Calculations on P replacing S (next to 3 In and 1 Mg) in In4MgMnS8 (space group No. 160) (on 1 of 16 sublattice sites) with PBEsol (remark: not the ground state) yield a density of states within about 0.4 eV of the Fermi level of 0.164 states/eV per atom, a spin polarisation near the Fermi level of 78.48 %, a net spin moment of the cell of 8.955 μB and a largest spin moment on one atom of 4.004 μB.
Calculations on Hg2Se3Sn4Te3 (space group No. 6) with GW (G₀W₀@r2SCAN) yield a calculated band gap of 0.80 eV.
With PBEsol, we obtain for Cd4HgSeTe4 (space group Imm2) (remark: doubtful: the gap is so narrow that the bands may be inverted) an electron effective mass of 0.03 electron masses.
With r2SCAN, we obtain for Pb6SSe3Te2 (space group No. 12) (remark: doubtful) a hole mass (harmonic mean over directions) of 0.138 m_e.
With r2SCAN, we obtain for a neutral Yb vacancy in YbPt2B (space group P6222) (36-atom cell) (remark: doubtful: the average over energy may be far from the value at the Fermi level itself, and can even change the other way) a density of states within about 0.4 eV of the Fermi level of 3.401 states/eV per atom.
With LDA, we obtain for ordered Cr3Sn0.25Si0.75 (space group No. 202) (remark: doubtful: it includes the strain energy of another functional's geometry) a formation energy of -0.22 eV per atom.
Calculations on Sn4Cd4S4TeSe3 (space group Fmm2) with MACE-MPA-0 (machine-learned potential) yield a formation energy of -0.43 eV per atom.
Calculations on B2CLaPt2 (space group No. 139) with r2SCAN yield a density of states within about 0.4 eV of the Fermi level of 0.343 states/eV per atom.
Calculations on a neutral O vacancy (next to 1 Zr) in La6ZrO12 (space group R-3) (38-atom cell, from the pure elements) with r2SCAN yield a formation energy of -0.51 eV.
Calculations on ordered Mg0.125Cd0.875Te (space group No. 121) with r2SCAN yield a lattice constant a of 6.549 Å and a lattice constant c of 26.16 Å.
With HSE06, we obtain for Au replacing Ag (next to 10 Ag) in Ag5Sc (space group No. 123) (on 1 of 20 sublattice sites) a density of states within about 0.4 eV of the Fermi level of 0.351 states/eV per atom.
With optB88-vdW, we obtain for Nb replacing W (site 3 of 3) in MoS2Te6W3 (space group No. 25) (on 1 of 6 sublattice sites) (remark: doubtful: it includes the strain energy of another functional's geometry) a substitution energy of -1.16 eV.
With PBEsol, we obtain for the (10-10) face of kotulskite (PdTe) (film 10.8 angstroms in thickness) a work function of 4.77 eV.
Calculations on Ba2BrFN2Sr2 (space group No. 10) with WC (remark: doubtful: it includes the strain energy of another functional's geometry) yield an energy of mixing from Ba4N2FBr and Sr4N2FBr in the R-3m structure of 29.00 meV/atom.
Calculations on the (0 0 1) face of NTaV2 (space group No. 12) (film 11.2 angstroms in thickness) with PBEsol yield a surface energy of 3.81 J/m².
Calculations on Hf5TiZr3 (space group No. 189) with LDA+SOC yield a density of states within about 0.4 eV of the Fermi level of 1.082 states/eV per atom.
With PBEsol, we obtain for AuIr2Si2 (space group No. 139) a lowest optical phonon at the zone centre (negative if imaginary) of 93.76 cm⁻¹.
With r2SCAN, we obtain for Ge3MgO12Zn5 (space group No. 1) a calculated band gap of 2.93 eV.
With MACE-MPA-0 (machine-learned potential), we obtain for a neutral Ag-site vacancy in Ag2Cu3 (space group No. 84) (30-atom cell, Ag-rich growth conditions) a formation energy of 0.87 eV.
Calculations on HfNbNiSi2 (space group No. 12) with HSE06 yield a density of states within about 0.4 eV of the Fermi level of 0.363 states/eV per atom.
Calculations on CrFe2O5 (space group No. 15) with optB88-vdW yield a density of states within about 0.4 eV of the Fermi level of 0.687 states/eV per atom and a largest spin moment on one atom of 2.155 μB.
Calculations on a neutral Te antisite on the Se site in K2Li2SeTe (space group No. 99) (48 atoms per supercell, pure elements as reference) with r2SCAN+D4+SOC (remark: doubtful: it includes the strain energy of another functional's geometry) yield a formation energy of 0.39 eV.
With HSE06, we obtain for Au2Rh2Ge2Se5S3 (space group Cm) an energy of mixing from AuRhGeS4 and AuRhGeSe4 in the Imma structure of 11.11 meV/atom.
Calculations on the (11-20) face of CHfNTa (space group No. 166) (film 4.8 angstroms in thickness) with HISS (remark: doubtful: it includes the strain energy of another functional's geometry) yield a surface energy of 3.47 J/m².
With r2SCAN, we obtain for the (11-20) face of Co2NiRh (space group No. 156) (film 5.1 angstroms in thickness) a magnetic moment of 1.42 μB per atom.
Calculations on a neutral In vacancy (site 1 of 8) in In8P4As3Sb (space group P3m1) (48-atom cell, from the pure elements) with PET-MAD-S 1.6 (machine-learned potential) yield a formation energy of 4.39 eV.
With HSE06, we obtain for the (11-20) face of CNP2Ti4 (space group No. 164) (film 4.7 angstroms in thickness) a density of states within about 0.2 eV of the Fermi level of 0.265 states/eV per atom.
Calculations on a slab model of the (110) surface of RuTaZr (about 11 Å thick, with cobalt in place of the outermost ruthenium) with HSE12s yield a magnetic moment of 0.06 μB per atom.
Calculations on La replacing Sr in HgPbSr (space group No. 36) (on 1 of 8 sublattice sites) with HSE06 yield a substitution energy of -0.07 eV.
Calculations on Ti3CuAl2 (space group P2/m) with r2SCAN yield a formation energy of -0.32 eV per atom.
Calculations on a neutral Ti antisite on the Sn site in SnTiZr2 (space group No. 123) (32 atoms per supercell, pure elements as reference) with r2SCAN yield a formation energy of 1.50 eV.
Calculations on Bi2Rh2Sr (space group No. 11) with rev-vdW-DF2 yield a calculated band gap of 0.00 eV.